## Nb diffusion along the (11-21)[1-100] symmetric tilt grain boundary in hcp Ru
GGA-PBEsol results
remark: the same calculation in r2SCAN missed its lab check
migration barrier of the pair of substitutional Nb and a vacancy on Ru sites (along [1-100]): 1.64 eV
migration barrier of the pair of substitutional Nb and a vacancy on Ru sites (along [11-2-6]): 1.64 eV